DFT results

[PBEsol] β-Sn3N4: atomic volume = 17 Å³/atom